Calculated properties

We ran MACE-MPA-0 (machine-learned potential) on Al1 In3 N4 [R-3m, rhombohedral] and found that its average volume per atom is 11.8 Å³ per atom.